{"compound": "orthorhombic nickel germanide", "method": "PBEsol", "crystallographic density Dx [g/cc]": 8.32, "energy relative to competing phases [meV/atom]": -36, "electronic density of states at the Fermi level N(EF) [per eV per atom]": 0.29}
{"compound": "rhombohedral AlSiP", "space_group": "#160", "method": "r2SCAN", "crystallographic density Dx [g/cc]": 2.32, "energy relative to competing phases [meV/atom]": 61, "energy of cohesion [eV per atom]": 4.32}
{"compound": "hexagonal CaHgSn", "space_group": "#186", "method": "r2SCAN+rVV10", "crystallographic density Dx [g/cc]": 7.70, "energy relative to competing phases [meV/atom]": -49, "energy of cohesion [eV per atom]": 2.75, "electronic density of states at the Fermi level N(EF) [per eV per atom]": 0.11}
{"compound": "trigonal InGaTe", "space_group": "#156", "method": "r2SCAN+rVV10", "crystallographic density Dx [g/cc]": 6.45, "energy relative to competing phases [meV/atom]": 109, "energy of cohesion [eV per atom]": 2.91, "electronic density of states at the Fermi level N(EF) [per eV per atom]": 0.29}
{"compound": "orthorhombic SrAg2GeS4", "space_group": "#23", "method": "r2SCAN", "crystallographic density Dx [g/cc]": 4.63, "energy relative to competing phases [meV/atom]": -23, "energy of cohesion [eV per atom]": 3.79, "measured": "SrAg2GeS4 (tetragonal, I-42m): density = 4.688 g/cm³ (calculated from X-ray cell)"}
{"compound": "Bi5Ti2O12", "space_group": "C2/m", "method": "r2SCAN", "crystallographic density Dx [g/cc]": 8.28, "energy relative to competing phases [meV/atom]": 62, "energy of cohesion [eV per atom]": 4.76, "electronic density of states at the Fermi level N(EF) [per eV per atom]": 0.10}
{"compound": "tetragonal CoIn4", "space_group": "#123", "method": "r2SCAN+rVV10", "crystallographic density Dx [g/cc]": 7.62, "energy relative to competing phases [meV/atom]": 79, "energy of cohesion [eV per atom]": 3.05, "electronic density of states at the Fermi level N(EF) [per eV per atom]": 0.56}
{"compound": "monoclinic Cu2CdGeTe3Se", "space_group": "#8", "method": "r2SCAN+rVV10", "crystallographic density Dx [g/cc]": 5.99, "energy relative to competing phases [meV/atom]": 24, "energy of cohesion [eV per atom]": 3.21}
{"compound": "La5Ni6", "space_group": "Cmmm", "method": "r2SCAN", "crystallographic density Dx [g/cc]": 7.26, "energy relative to competing phases [meV/atom]": 9, "energy of cohesion [eV per atom]": 4.58, "electronic density of states at the Fermi level N(EF) [per eV per atom]": 0.88}
{"compound": "HfTiAl", "space_group": "P63/mmc", "method": "PBEsol", "crystallographic density Dx [g/cc]": 7.86, "energy relative to competing phases [meV/atom]": 96, "electronic density of states at the Fermi level N(EF) [per eV per atom]": 1.03}
{"compound": "cubic Ta3W5", "space_group": "#229", "method": "r2SCAN", "crystallographic density Dx [g/cc]": 18.36, "energy relative to competing phases [meV/atom]": 17, "energy of cohesion [eV per atom]": 8.06, "electronic density of states at the Fermi level N(EF) [per eV per atom]": 0.45}
{"compound": "tetragonal HfSiS", "space_group": "#129", "method": "optB86b-vdW", "crystallographic density Dx [g/cc]": 7.99, "energy relative to competing phases [meV/atom]": -112, "electronic density of states at the Fermi level N(EF) [per eV per atom]": 0.14}
{"compound": "rhombohedral Sc3MgCu4", "space_group": "#166", "method": "r2SCAN", "crystallographic density Dx [g/cc]": 5.19, "energy relative to competing phases [meV/atom]": 8, "energy of cohesion [eV per atom]": 3.90, "electronic density of states at the Fermi level N(EF) [per eV per atom]": 0.53}
{"compound": "hexagonal Ba2CrNbO6", "space_group": "#194", "method": "r2SCAN+U", "crystallographic density Dx [g/cc]": 6.35, "energy relative to competing phases [meV/atom]": -60}
{"compound": "monoclinic strontium metaphosphate (SrP2O6)", "space_group": "#14", "method": "r2SCAN", "crystallographic density Dx [g/cc]": 3.19, "energy relative to competing phases [meV/atom]": 7, "energy of cohesion [eV per atom]": 5.57, "measured": "SrP2O6 (amorphous): density = 3.2 g/cm³ (metaphosphate glass)"}
{"compound": "triclinic Sr3Al3N5", "space_group": "#2", "method": "r2SCAN", "crystallographic density Dx [g/cc]": 4.27, "energy relative to competing phases [meV/atom]": -3, "energy of cohesion [eV per atom]": 4.94}
{"compound": "LaZn3As3", "space_group": "Pnma", "method": "r2SCAN", "crystallographic density Dx [g/cc]": 6.23, "energy relative to competing phases [meV/atom]": -38, "energy of cohesion [eV per atom]": 3.13}
{"compound": "La2AsI2", "space_group": "P-3m1", "method": "rev-vdW-DF2", "crystallographic density Dx [g/cc]": 5.59, "energy relative to competing phases [meV/atom]": -32, "electronic density of states at the Fermi level N(EF) [per eV per atom]": 0.38}
{"compound": "monoclinic Ca2CdSe3", "space_group": "#9", "method": "r2SCAN+rVV10", "crystallographic density Dx [g/cc]": 3.65, "energy relative to competing phases [meV/atom]": 252, "energy of cohesion [eV per atom]": 3.86}
{"compound": "BiNiIO6", "space_group": "P-31c", "method": "r2SCAN", "crystallographic density Dx [g/cc]": 7.03, "energy relative to competing phases [meV/atom]": -22, "energy of cohesion [eV per atom]": 3.65}
{"compound": "monoclinic Bi5Ru2O12", "space_group": "#12", "method": "r2SCAN", "crystallographic density Dx [g/cc]": 8.73, "energy relative to competing phases [meV/atom]": 22, "energy of cohesion [eV per atom]": 4.29}
{"compound": "monoclinic palladium selenate (PdSeO4)", "space_group": "#15", "method": "r2SCAN", "crystallographic density Dx [g/cc]": 4.49, "energy relative to competing phases [meV/atom]": 77, "energy of cohesion [eV per atom]": 3.55}
{"compound": "HfTiB4", "space_group": "P6/mmm", "method": "r2SCAN", "crystallographic density Dx [g/cc]": 8.11, "energy relative to competing phases [meV/atom]": 12, "energy of cohesion [eV per atom]": 7.05, "electronic density of states at the Fermi level N(EF) [per eV per atom]": 0.11}
{"compound": "tetragonal NaHg2In2", "space_group": "#139", "method": "r2SCAN", "crystallographic density Dx [g/cc]": 8.03, "energy relative to competing phases [meV/atom]": 46, "electronic density of states at the Fermi level N(EF) [per eV per atom]": 0.43}
{"compound": "triclinic Cu2Te2Se", "space_group": "#2", "method": "r2SCAN", "crystallographic density Dx [g/cc]": 6.28, "energy relative to competing phases [meV/atom]": 105, "energy of cohesion [eV per atom]": 2.98, "electronic density of states at the Fermi level N(EF) [per eV per atom]": 0.22}
{"compound": "CuZnGaTe3", "space_group": "Cm", "method": "r2SCAN+rVV10", "crystallographic density Dx [g/cc]": 5.89, "energy relative to competing phases [meV/atom]": 14, "energy of cohesion [eV per atom]": 3.10}
{"compound": "cubic mercury chromite (HgCr2O4)", "space_group": "#227", "method": "r2SCAN+U", "crystallographic density Dx [g/cc]": 7.44, "energy relative to competing phases [meV/atom]": 9, "measured": "density = 7540 kg/m³ (cubic F)"}
{"compound": "rhombohedral Sr4Se3", "space_group": "#166", "method": "r2SCAN+rVV10", "crystallographic density Dx [g/cc]": 4.06, "energy relative to competing phases [meV/atom]": 45, "energy of cohesion [eV per atom]": 4.27, "electronic density of states at the Fermi level N(EF) [per eV per atom]": 0.20}
{"compound": "orthorhombic Sb3AsS6", "space_group": "#31", "method": "r2SCAN+rVV10", "crystallographic density Dx [g/cc]": 4.36, "energy relative to competing phases [meV/atom]": 21, "energy of cohesion [eV per atom]": 3.25}
{"compound": "Sr2Ti6O13", "space_group": "C2/m", "method": "r2SCAN", "crystallographic density Dx [g/cc]": 4.33, "energy relative to competing phases [meV/atom]": 8, "energy of cohesion [eV per atom]": 6.62}
{"compound": "trigonal ordered ZnSe0.5S0.5", "space_group": "#156", "method": "r2SCAN+rVV10", "crystallographic density Dx [g/cc]": 4.81, "energy relative to competing phases [meV/atom]": 16, "energy of cohesion [eV per atom]": 3.17}
{"compound": "tetragonal CaMnC", "space_group": "#129", "method": "r2SCAN", "crystallographic density Dx [g/cc]": 3.61, "energy relative to competing phases [meV/atom]": 51, "energy of cohesion [eV per atom]": 4.41, "electronic density of states at the Fermi level N(EF) [per eV per atom]": 0.24}